DFT results

Calculations on Sn2GeSiO8 in Pmmm with r²SCAN yield a longest Si–X distance (X = first-shell neighbor) of 1.934 Å. Calculations on AlCoPtNi in Pmmm (-2% [001] uniaxial strain) with PBE yield a magnetic moment per atom of 0.4 Bohr magnetons per atom.